Relaxed structures from a DFT study of the Zn vacancy at the threading screw (c-type) dislocation in ZnO (P63mc)

They can include metastable forms and reference structures, such as a clean host or a free molecule. Learned potentials proposed many of the starting structures, and made any amorphous part.

The defect in the dipole's cell (O336Zn335, charge +2), relaxed in r2SCAN:
671
Lattice="17.7143 -19.567 2.6031 20.9673 19.567 -2.603 0 0 10.4225" pbc="T T T"
O 27.65 12.1 -1.471
O 16.463 14.903 -1.457
O 18.042 12.121 -1.418
O 21.236 12.122 -1.273
O 24.452 12.106 -1.289
O 19.622 14.96 -1.191
Zn 14.76 10.262 -1.069
O 22.841 14.941 -1.116
Zn 27.702 10.219 -0.887
Zn 16.384 13.02 -0.889
O 21.211 17.763 -0.874
Zn 16.403 7.494 -0.85
Zn 18.008 10.255 -0.8
Zn 19.623 7.445 -0.657
Zn 26.121 7.394 -0.734
Zn 21.237 10.242 -0.675
Zn 24.481 10.222 -0.701
Zn 26.088 13.029 -0.696
Zn 19.612 13.056 -0.669
Zn 18.006 4.66 -0.562
Zn 22.871 7.432 -0.615
Zn 22.851 13.034 -0.602
Zn 17.979 15.852 -0.596
Zn 24.524 4.623 -0.476
Zn 21.256 4.653 -0.447
Zn 21.224 15.836 -0.433
Zn 26.248 1.838 -0.24
Zn 19.65 1.883 -0.203
Zn 22.912 1.869 -0.172
O 32.01 1.813 -0.059
O 5.115 4.657 -0.114
Zn 17.953 -0.888 0.128
Zn 21.214 -0.896 0.134
Zn 1.841 0.907 0.069
Zn 5.094 0.897 0.088
Zn 33.83 0.943 0.143
Zn 37.239 0.909 0.084
O 8.3 4.779 0.092
Zn 14.616 -0.887 0.214
Zn 24.468 -0.883 0.204
Zn 8.298 0.854 0.202
O 9.765 2.13 0.187
O 33.94 4.585 0.206
Zn 27.717 -0.842 0.375
O 9.991 7.471 0.427
Zn 16.347 -3.667 0.54
Zn 6.715 3.676 0.501
O 11.457 -4.652 0.639
Zn 26.045 -3.662 0.614
O 11.643 4.654 0.618
O 11.598 10.28 0.574
O 30.966 -4.615 0.704
Zn 11.535 1.547 0.772
O 30.766 4.62 0.765
O 13.216 7.478 0.795
Zn 13.133 -3.599 0.879
Zn 32.407 3.525 0.918
Zn 9.823 3.933 0.936
Zn 8.278 6.589 0.861
O 14.812 10.288 0.914
Zn 27.617 -6.534 0.965
Zn 30.874 -1.554 1.026
O 29.241 7.426 0.963
O 8.279 -4.625 1.108
Zn 29.171 -3.849 1.057
O 32.731 -1.92 1.057
O 13.437 2.002 1.109
O 16.432 7.477 1.131
O 27.636 10.227 1.093
O 16.409 13.112 1.091
O 9.952 -1.722 1.22
O 14.837 4.702 1.153
Zn 11.539 6.54 1.227
O 26.058 7.404 1.247
O 18.026 10.286 1.181
Zn 11.561 -6.512 1.259
Zn 30.867 -6.503 1.328
O 27.679 4.566 1.285
O 19.625 7.439 1.324
O 21.232 10.262 1.307
O 24.445 10.25 1.281
O 19.623 13.098 1.313
O 26.041 13.081 1.287
Zn 9.949 -9.342 1.405
O 5.097 -4.627 1.407
O 18.005 4.614 1.421
Zn 30.916 6.476 1.386
O 22.846 7.429 1.367
Zn 13.141 9.353 1.388
O 22.834 13.078 1.379
O 18.006 15.916 1.386
Zn 9.969 -3.704 1.53
O 21.234 4.613 1.536
O 24.469 4.598 1.508
Zn 14.743 12.152 1.536
O 21.221 15.894 1.548
Zn 8.345 -6.528 1.631
O 6.702 -1.815 1.587
O 35.691 -1.769 1.622
O 29.386 1.683 1.594
Zn 29.304 9.295 1.57
Zn 32.517 -3.803 1.657
O 3.484 -1.812 1.727
O 16.359 1.776 1.687
O 26.101 1.793 1.749
Zn 13.149 3.844 1.672
Zn 14.76 6.598 1.664
Zn 16.371 9.359 1.703
O 19.607 1.807 1.78
O 22.861 1.805 1.813
Zn 29.349 3.687 1.786
Zn 27.711 6.48 1.78
Zn 26.072 9.283 1.834
Zn 17.977 12.145 1.821
Zn 27.663 12.068 1.766
Zn 16.338 14.948 1.794
Zn 17.981 6.527 1.916
Zn 19.6 9.326 1.895
Zn 22.841 9.315 1.944
Zn 24.454 12.106 1.942
Zn 6.749 -3.749 2.011
Zn 16.345 3.733 2.015
Zn 21.225 6.524 2.034
Zn 24.468 6.509 2.001
Zn 21.213 12.12 1.959
Zn 19.584 14.924 2.045
O 17.929 -0.988 2.112
O 21.207 -0.975 2.117
O 1.855 0.984 2.054
O 5.124 0.987 2.078
O 37.258 0.994 2.069
Zn 22.829 14.905 2.116
Zn 3.5 -3.739 2.163
O 14.567 -1.039 2.248
O 24.479 -0.973 2.189
Zn 34.038 -0.929 2.243
O 8.352 1.012 2.204
O 33.892 1.064 2.158
Zn 19.597 3.738 2.205
Zn 22.851 3.734 2.244
Zn 26.106 3.734 2.155
Zn 8.245 -0.926 2.292
Zn 11.046 -0.648 2.28
Zn 14.643 0.967 2.311
O 19.563 -14.919 2.425
O 19.572 -3.752 2.392
O 22.832 -3.744 2.427
Zn 5.105 -0.955 2.435
O 27.751 -0.994 2.369
Zn 37.306 -0.947 2.437
Zn 21.2 17.692 2.36
O 16.278 -14.932 2.512
O 16.319 -3.754 2.52
Zn 1.869 -0.948 2.464
Zn 17.973 0.953 2.48
Zn 21.226 0.956 2.529
Zn 27.647 0.97 2.532
O 6.748 3.764 2.493
O 17.94 -12.144 2.625
O 21.198 -12.121 2.599
O 19.574 -9.332 2.644
O 17.954 -6.539 2.623
O 21.199 -6.527 2.575
O 26.087 -3.736 2.601
Zn 30.451 0.617 2.647
Zn 24.476 0.968 2.557
O 24.423 -12.07 2.726
O 22.816 -9.303 2.683
O 24.455 -6.52 2.685
O 11.534 1.116 2.705
O 14.676 -12.159 2.817
O 16.329 -9.362 2.761
O 14.718 -6.58 2.831
Zn 19.571 -1.829 2.827
Zn 3.483 1.831 2.789
Zn 35.655 1.811 2.842
O 8.351 6.579 2.839
O 26.075 -9.312 2.874
O 27.688 -6.52 2.946
O 13.078 -3.795 2.87
Zn 16.301 -1.81 2.876
Zn 22.826 -1.822 2.866
O 30.919 -1.176 2.929
Zn 6.705 1.834 2.912
O 32.38 3.707 2.919
O 9.95 3.857 2.889
Zn 17.944 -15.884 2.988
Zn 21.19 -15.884 2.98
O 13.092 -9.337 3.03
O 29.285 -3.76 3.023
Zn 26.06 -1.808 3.011
Zn 14.692 -15.901 3.148
O 11.458 -12.139 3.15
Zn 17.971 -4.633 3.138
Zn 21.195 -4.625 3.09
Zn 5.089 4.64 3.106
Zn 19.581 -13.088 3.174
Zn 22.804 -13.076 3.228
Zn 19.589 -7.451 3.239
O 11.488 -6.518 3.241
Zn 24.423 -4.617 3.194
Zn 9.812 1.929 3.232
O 11.602 6.51 3.211
Zn 16.347 -13.102 3.277
Zn 17.981 -10.288 3.301
Zn 21.196 -10.263 3.268
Zn 22.805 -7.425 3.275
O 30.925 -6.47 3.309
Zn 14.775 -4.684 3.334
Zn 24.403 -10.221 3.394
O 9.88 -9.328 3.384
Zn 16.384 -7.484 3.358
Zn 13.198 -1.936 3.429
Zn 32.653 1.876 3.447
Zn 34.084 4.623 3.395
Zn 8.249 4.695 3.397
O 30.847 6.467 3.371
O 13.205 9.319 3.37
Zn 13.115 -13.134 3.534
Zn 14.752 -10.298 3.489
Zn 26.018 -7.437 3.465
Zn 27.588 -4.646 3.507
O 9.771 -3.837 3.502
Zn 29.143 -1.873 3.485
O 14.803 12.152 3.515
O 8.25 -6.556 3.612
O 32.523 -3.615 3.621
O 13.143 3.597 3.641
O 14.791 6.473 3.64
Zn 9.925 7.469 3.644
O 29.246 9.279 3.553
Zn 27.644 -10.225 3.651
Zn 13.163 -7.471 3.659
O 16.406 9.31 3.682
O 27.628 12.088 3.747
Zn 11.549 -10.286 3.813
Zn 29.249 -7.414 3.77
Zn 11.545 -4.638 3.835
O 29.222 3.649 3.758
O 27.647 6.453 3.766
O 26.036 9.274 3.816
Zn 11.542 10.293 3.805
O 17.997 12.153 3.801
O 16.361 15.02 3.77
Zn 30.834 -4.615 3.93
Zn 11.476 4.658 3.871
O 18.006 6.476 3.896
O 19.614 9.307 3.876
O 22.831 9.299 3.925
O 21.216 12.133 3.941
O 24.437 12.121 3.924
Zn 9.947 -7.471 4.03
O 6.678 -3.651 4.002
O 11.352 -1.362 3.998
O 16.379 3.655 3.995
Zn 30.928 4.614 3.984
O 21.225 6.484 4.014
O 24.441 6.466 3.982
Zn 13.127 7.465 4.04
O 19.585 14.974 4.029
O 3.466 -3.675 4.145
O 26.064 3.651 4.139
Zn 14.751 10.281 4.142
O 22.826 14.952 4.099
O 34.071 -0.822 4.237
O 19.608 3.682 4.185
O 22.838 3.676 4.225
Zn 29.312 7.421 4.187
Zn 32.325 -1.78 4.342
O 8.185 -0.796 4.274
O 14.62 0.848 4.313
Zn 14.698 4.626 4.347
Zn 27.687 10.21 4.335
Zn 16.343 13.109 4.302
O 21.183 17.771 4.343
Zn 8.268 -4.771 4.383
Zn 9.56 -2.146 4.37
O 1.85 -0.885 4.445
O 5.057 -0.874 4.416
O 37.302 -0.879 4.418
O 30.973 1.013 4.449
Zn 12.788 1.745 4.366
Zn 16.357 7.454 4.357
Zn 17.976 10.27 4.405
O 17.953 0.898 4.46
O 21.222 0.904 4.511
O 24.477 0.902 4.539
O 27.692 0.886 4.488
Zn 26.086 7.426 4.488
Zn 24.461 10.239 4.514
Zn 21.216 10.25 4.538
Zn 26.077 13.043 4.518
Zn 19.587 13.063 4.545
Zn 5.097 -4.662 4.633
Zn 27.711 4.659 4.551
Zn 22.844 7.446 4.599
Zn 19.593 7.452 4.551
Zn 22.835 13.044 4.613
Zn 17.938 15.87 4.624
Zn 24.47 4.648 4.74
Zn 17.954 4.65 4.652
O 19.6 -1.87 4.811
O 22.864 -1.865 4.849
Zn 35.652 -1.874 4.82
O 3.518 1.881 4.772
Zn 16.259 1.865 4.818
O 35.692 1.878 4.829
Zn 29.27 2.029 4.821
Zn 21.218 4.66 4.764
Zn 21.203 15.842 4.78
Zn 6.666 -1.874 4.905
O 16.351 -1.872 4.866
O 6.814 1.869 4.898
O 17.937 -15.808 4.97
O 21.204 -15.81 4.963
Zn 3.463 -1.88 4.966
O 26.15 -1.838 4.998
Zn 19.577 1.882 4.999
O 14.668 -15.812 5.129
O 17.965 -4.652 5.119
O 21.223 -4.644 5.072
Zn 22.842 1.882 5.05
Zn 26.095 1.895 5.054
O 5.148 4.652 5.091
O 19.587 -13.035 5.154
O 22.835 -13.019 5.211
O 21.216 -10.232 5.248
O 19.595 -7.444 5.219
O 24.495 -4.628 5.178
O 10.137 1.895 5.159
O 16.328 -13.045 5.257
O 17.976 -10.263 5.28
O 16.373 -7.498 5.338
O 22.848 -7.422 5.255
O 14.787 -4.774 5.316
Zn 17.983 -0.883 5.333
Zn 21.221 -0.891 5.346
Zn 1.886 0.907 5.285
Zn 5.142 0.899 5.307
Zn 37.336 0.896 5.303
Zn 17.944 -17.735 5.388
O 24.461 -10.205 5.373
O 26.106 -7.413 5.444
O 13.325 -2.125 5.41
O 29.459 -1.665 5.433
Zn 24.465 -0.877 5.414
Zn 14.782 -0.841 5.426
Zn 34.19 0.786 5.414
Zn 8.484 0.897 5.407
O 32.728 2.067 5.364
O 8.408 4.663 5.368
O 34.052 4.696 5.382
O 13.083 -13.05 5.515
O 14.716 -10.261 5.47
O 27.759 -4.579 5.479
O 27.708 -10.226 5.631
O 13.096 -7.468 5.644
Zn 19.597 -3.677 5.624
Zn 27.684 -0.778 5.619
O 10.007 7.464 5.625
Zn 16.337 -14.954 5.746
Zn 19.575 -14.942 5.654
Zn 16.366 -3.667 5.73
Zn 22.832 -3.674 5.657
Zn 6.738 3.673 5.731
Zn 21.195 -12.117 5.83
O 11.488 -10.276 5.796
O 29.334 -7.413 5.75
Zn 17.987 -6.491 5.848
Zn 21.207 -6.479 5.808
O 11.446 -4.649 5.836
Zn 26.058 -3.636 5.847
O 11.637 4.655 5.845
O 11.601 10.28 5.787
Zn 17.977 -12.146 5.857
Zn 19.592 -9.306 5.875
Zn 22.807 -9.281 5.919
Zn 24.439 -6.466 5.917
O 30.939 -4.571 5.902
Zn 14.754 -12.146 6.036
Zn 24.397 -12.081 5.971
Zn 16.385 -9.353 5.993
O 9.873 -7.474 6.015
Zn 11.553 -1.544 5.987
O 30.792 4.626 5.974
O 13.207 7.463 6.018
Zn 26.042 -9.277 6.105
Zn 14.807 -6.587 6.079
Zn 9.958 3.602 6.08
Zn 8.333 6.51 6.056
O 14.811 10.285 6.123
Zn 27.667 -6.442 6.169
Zn 13.263 -3.928 6.158
Zn 29.289 -3.523 6.197
Zn 30.731 -0.209 6.171
Zn 32.531 3.789 6.22
O 29.237 7.44 6.168
Zn 13.158 -9.34 6.259
O 9.654 -1.994 6.318
O 32.336 -1.588 6.34
O 14.817 4.624 6.322
O 16.417 7.456 6.336
O 27.649 10.263 6.314
O 16.419 13.102 6.284
Zn 11.556 -12.146 6.392
Zn 11.549 -6.536 6.444
O 8.252 -4.698 6.361
O 13.139 1.727 6.439
O 18.024 10.276 6.385
O 27.729 4.563 6.532
Zn 11.528 6.515 6.462
O 19.63 7.44 6.533
O 26.073 7.41 6.47
O 21.236 10.266 6.519
O 24.453 10.255 6.495
O 19.623 13.107 6.525
O 26.054 13.095 6.498
Zn 9.948 -9.347 6.615
Zn 30.857 -6.436 6.552
O 5.087 -4.613 6.615
O 18.009 4.622 6.637
Zn 30.907 6.496 6.589
O 22.856 7.428 6.581
Zn 13.144 9.342 6.596
O 22.842 13.082 6.592
O 18.005 15.956 6.609
O 29.336 1.702 6.698
Zn 13.123 3.709 6.741
O 21.249 4.613 6.747
O 24.496 4.587 6.723
Zn 14.749 12.151 6.732
Zn 32.398 -3.547 6.76
O 35.621 -1.756 6.811
O 16.395 1.82 6.816
Zn 14.749 6.529 6.836
Zn 29.307 9.308 6.784
O 21.231 15.9 6.758
Zn 8.33 -6.593 6.88
Zn 9.936 -3.838 6.883
O 6.728 -1.77 6.88
Zn 16.367 9.341 6.902
O 3.48 -1.802 6.95
O 19.622 1.814 6.983
O 22.885 1.801 7.034
O 26.172 1.751 7.033
Zn 29.406 3.622 7.05
Zn 27.726 6.481 7.014
Zn 26.087 9.299 7.048
Zn 17.982 12.135 7.023
Zn 27.701 12.121 6.973
Zn 16.366 14.925 6.983
Zn 17.981 6.536 7.124
Zn 19.603 9.327 7.103
Zn 6.743 -3.726 7.214
Zn 16.348 3.755 7.235
Zn 21.231 6.525 7.244
Zn 24.48 6.504 7.213
Zn 22.847 9.317 7.155
Zn 21.217 12.128 7.169
Zn 24.469 12.116 7.151
Zn 19.585 14.939 7.25
O 17.959 -0.976 7.323
O 21.224 -0.972 7.329
O 1.869 0.986 7.269
O 5.154 0.998 7.293
O 37.272 0.999 7.288
Zn 22.843 14.914 7.324
O 17.969 -17.682 7.371
Zn 3.491 -3.732 7.382
O 14.73 -1.002 7.43
O 24.49 -0.982 7.396
Zn 33.944 -0.922 7.406
O 34.033 1.041 7.379
O 8.522 1.051 7.442
Zn 19.608 3.744 7.41
Zn 26.141 3.708 7.367
Zn 8.439 -0.955 7.508
Zn 12.047 0.649 7.494
Zn 14.85 0.934 7.517
Zn 22.869 3.733 7.459
O 19.588 -14.916 7.635
O 19.588 -3.747 7.606
O 22.841 -3.747 7.638
O 27.776 -0.991 7.61
Zn 37.256 -0.945 7.638
Zn 21.217 17.704 7.564
O 16.313 -14.924 7.728
O 16.335 -3.753 7.722
Zn 1.851 -0.947 7.677
Zn 5.11 -0.944 7.661
Zn 17.992 0.966 7.678
Zn 21.241 0.96 7.74
O 6.763 3.761 7.712
O 17.957 -12.139 7.838
O 21.217 -12.126 7.811
O 17.964 -6.54 7.831
O 21.21 -6.532 7.787
O 26.091 -3.728 7.824
Zn 24.516 0.96 7.771
Zn 27.886 1.005 7.79
O 24.466 -12.11 7.948
O 19.586 -9.334 7.856
O 22.834 -9.318 7.897
O 24.461 -6.521 7.896
O 11.552 -1.11 7.923
O 14.712 -12.118 8.019
O 16.345 -9.349 7.973
Zn 19.595 -1.824 8.045
Zn 3.503 1.835 7.996
O 8.364 6.58 8.034
O 26.084 -9.312 8.083
O 14.737 -6.57 8.057
O 27.703 -6.507 8.146
O 13.137 -3.847 8.11
Zn 16.376 -1.825 8.145
Zn 22.84 -1.824 8.079
O 30.947 0.35 8.119
Zn 6.783 1.815 8.064
Zn 35.675 1.806 8.132
O 10.012 3.799 8.072
Zn 17.97 -15.882 8.204
Zn 21.214 -15.88 8.191
O 13.097 -9.326 8.24
O 29.344 -3.686 8.18
Zn 26.083 -1.796 8.227
O 32.418 3.659 8.171
Zn 17.988 -4.636 8.34
Zn 21.208 -4.629 8.301
Zn 5.104 4.629 8.326
Zn 14.728 -15.912 8.352
Zn 19.596 -13.086 8.387
Zn 22.823 -13.083 8.443
O 11.471 -12.126 8.374
O 11.486 -6.501 8.428
Zn 24.434 -4.619 8.41
Zn 32.428 1.709 8.373
O 11.601 6.519 8.445
Zn 16.362 -13.095 8.486
Zn 17.991 -10.286 8.516
Zn 21.207 -10.267 8.48
Zn 19.598 -7.453 8.45
Zn 22.817 -7.436 8.485
O 30.923 -6.453 8.537
Zn 13.271 -1.922 8.457
Zn 8.309 4.682 8.532
Zn 24.426 -10.247 8.598
O 9.881 -9.305 8.597
Zn 16.403 -7.48 8.586
Zn 14.835 -4.689 8.621
Zn 27.656 -4.608 8.647
Zn 29.251 -1.795 8.633
Zn 9.89 1.939 8.631
Zn 34.11 4.576 8.646
O 30.851 6.44 8.572
O 13.208 9.325 8.577
Zn 14.766 -10.27 8.708
Zn 26.037 -7.43 8.661
O 13.323 3.841 8.714
O 14.825 12.127 8.715
Zn 13.165 -13.06 8.77
O 32.552 -3.646 8.755
O 14.843 6.557 8.819
O 29.255 9.264 8.765
Zn 27.648 -10.237 8.858
Zn 13.163 -7.458 8.861
O 8.298 -6.467 8.856
O 9.944 -3.591 8.852
Zn 9.922 7.462 8.864
O 16.43 9.331 8.884
Zn 11.549 -10.265 9.027
Zn 29.251 -7.412 8.977
O 30.983 -0.867 8.993
O 29.344 3.467 9.041
Zn 11.544 4.638 9.041
O 27.685 6.39 8.995
O 26.059 9.254 9.028
Zn 11.537 10.271 9.015
Zn 11.61 -4.651 9.088
Zn 30.847 -4.584 9.128
O 18.029 6.482 9.108
O 19.638 9.294 9.084
O 22.848 9.286 9.135
O 6.712 -3.647 9.193
O 11.742 1.368 9.21
O 16.42 3.656 9.227
Zn 30.961 4.594 9.2
O 24.466 6.447 9.192
O 21.248 6.476 9.224
Zn 13.144 7.469 9.232
Zn 9.962 -7.452 9.261
O 26.114 3.621 9.345
O 3.489 -3.674 9.361
O 34.168 -0.715 9.425
O 19.645 3.678 9.392
O 22.876 3.668 9.438
Zn 29.327 7.406 9.408
Zn 32.66 -1.888 9.5
O 8.463 -0.834 9.511
O 14.915 0.804 9.498
Zn 8.389 -4.62 9.557
Zn 10.279 -1.739 9.573
O 5.139 -0.885 9.639
O 37.328 -0.86 9.619
Zn 13.535 2.15 9.587
Zn 14.826 4.773 9.598
O 1.88 -0.887 9.657
O 18.049 0.886 9.66
O 21.279 0.898 9.721
Zn 27.812 4.552 9.722
Zn 5.137 -4.644 9.845
O 24.559 0.892 9.752
O 27.964 0.867 9.779
Zn 6.826 -1.855 10.012
O 19.583 -1.869 10.028
Zn 29.804 1.753 10.004
O 3.476 1.879 9.98
O 16.284 -1.86 10.131
O 22.862 -1.866 10.063
Zn 35.677 -1.819 10.057
O 6.733 1.883 10.055
Zn 16.432 1.881 10.135
O 35.535 1.867 10.118
O 17.951 -15.811 10.185
O 21.214 -15.807 10.172
Zn 3.513 -1.87 10.165
O 26.142 -1.853 10.215
O 14.689 -15.826 10.339
O 17.937 -4.648 10.324
O 21.206 -4.644 10.283
O 19.583 -13.031 10.367
O 22.831 -13.031 10.423
O 19.576 -7.44 10.431
O 24.468 -4.641 10.392
O 12.97 -1.888 10.384
O 16.327 -13.041 10.467
O 17.958 -10.249 10.495
O 21.205 -10.234 10.46
O 22.829 -7.429 10.465
Zn 17.955 -17.738 10.607
O 24.443 -10.224 10.576
O 16.331 -7.46 10.563
O 26.063 -7.459 10.643
O 14.683 -4.66 10.591
O 27.671 -4.71 10.633
O 29.279 -2.049 10.638
O 13.089 -13.086 10.75
O 14.708 -10.264 10.688
O 27.7 -10.235 10.842
O 13.081 -7.463 10.842
Zn 19.578 -3.68 10.834
Zn 16.348 -14.951 10.948
Zn 19.585 -14.939 10.865
Zn 22.816 -3.676 10.868
Zn 21.196 -12.12 11.041
O 11.487 -10.282 11.007
O 29.321 -7.434 10.962
Zn 21.193 -6.48 11.018
Zn 17.973 -12.135 11.067
Zn 19.584 -9.304 11.087
Zn 22.8 -9.288 11.125
Zn 17.971 -6.485 11.066
Zn 24.422 -6.478 11.125
Zn 24.403 -12.102 11.168
Zn 16.366 -9.326 11.205
O 9.886 -7.465 11.239
Zn 14.754 -12.149 11.259
Zn 26.022 -9.312 11.314
Zn 14.753 -6.508 11.277
Zn 13.153 -9.329 11.471
Zn 11.555 -12.155 11.593
O 17.909 -17.689 12.591
